Simulation summary

interstitial Co in amorphous Al3O3N, in charge state 0, mean value across supercells | HSE06 on r2SCAN geometries (remark: not checked against measurements; a learned potential made the glass; a lower path may be missing; charge or spin leaves the guest in some cells; an electronic state is unsure) | energy barrier to migrate 10 Å from the most stable site: 1.86 eV
an extra Ti atom in amorphous HfO2, charge +4, mean over cells | DD-PBE0 on r2SCAN geometries (remark: not checked against measurements; a learned potential made the glass; a saddle is unconfirmed; a lower path may be missing; may be too low, as a lower state was found) | energy barrier to migrate 10 Å from the most stable site: 3.95 eV